Computed values

SiSn (space group I213), (001) surface, 14.3 Å film, hydrogen-capped
functional: r²SCAN+SOC
remark: doubtful: it includes the strain energy of another functional's geometry
γ (relative to bulk and molecular H2): 0.010 J m⁻²

(001) silicon surface (space group No. 12), hydrogen-terminated film, 12.5 Å thick
functional: PBEsol
γ (relative to bulk and molecular H2): 0.121 J m⁻²